Simulation summary

## Pnma SrSnO3(001) on F-43m GaAs(110)
r2SCAN+rVV10 with HSE06 band edges results
valence offset (film less substrate): -3.58 eV
conduction offset (film less substrate): -1.31 eV

## BaMoO3(100) (Pm-3m) covered by RuO2(110) (P42/mnm)
r2SCAN+rVV10 results
work of separation: 2.51 J/m²
shortest distance across: 1.82 Å
contact potential: 2.25 eV

## Cmcm Pd3Te2(110) on P63/mmc LaSeF(10-10)
r2SCAN+rVV10 results
shortest distance across: 2.33 Å
interface dipole: 0.327 eV

## Ba4As2O(110) (I4/mmm) covered by Ni2Si(101) (Pnma)
r2SCAN+rVV10 results
shortest distance across: 2.33 Å
interface dipole: 3.19 eV

## P-4m2 AlInAs2(001) [zincblende (100)] on Fm-3m CrN(100)
r2SCAN+rVV10 results
work of separation: 1.13 J/m²
shortest distance across: 2.24 Å
interface dipole: 0.344 eV

## InI(111) (Cmcm) grown on AgInS2(110) (I-42d)
r2SCAN+rVV10 with HSE06 band edges results
valence offset (film less substrate): 0.821 eV
conduction offset (film less substrate): 0.784 eV

## RbSmS2(10-11) (R-3m) grown on NaCl(100) (Fm-3m)
r2SCAN+rVV10 with HSE06 band edges results
remark: 4f levels left out
valence offset (film less substrate): 2.36 eV
conduction offset (film less substrate): -1.24 eV

## BaO2(110) (I4/mmm) covered by Al2O3(01-12) (R-3c)
r2SCAN+rVV10 results
work of separation: 1.11 J/m²
shortest distance across: 1.84 Å
interface dipole: 2.70 eV

## R3c BiFeO3(11-20) on R-3c PrAlO3(10-14)
r2SCAN+rVV10 with HSE06 band edges results
remark: 4f levels left out
valence offset (film less substrate): 0.602 eV
conduction offset (film less substrate): -1.46 eV

## HfB2(10-11) (P6/mmm) covered by Al(100) (Fm-3m), lattice match 3
r2SCAN+rVV10 results
work of separation: 2.66 J/m²
shortest distance across: 2.13 Å
contact potential: -0.0292 eV

## P21/m HfTe3(001) on Ia-3 La2O3(110)
r2SCAN+rVV10 results
remark: this method failed a lab check: work of separation
work of separation: 0.401 J/m²

## Cu3Au(111) on TeO2(101) (paratellurite structure)
r2SCAN+rVV10 results
spacing: 2.21 Å